DFT results

Q: What does r2SCAN+SOC give for Pt2AgAuGa4 [Pm] (remark: doubtful: it includes the strain energy of another functional's geometry)?
A: The energy of mixing from PtAuGa2 and PtAgGa2 in the Pmc21 structure is -3.649 meV/atom.